DFT results

Experimentally, LaSi2 (I41/amd) has a formation enthalpy of -183 kJ/mol (298 K). the RPA on formation and cohesion (on r2SCAN's orbitals) gives alpha-ThSi2-type LaSi2 (I41/amd, no. 141) a compound formation energy from RPA total energies of -0.61 eV atom⁻¹.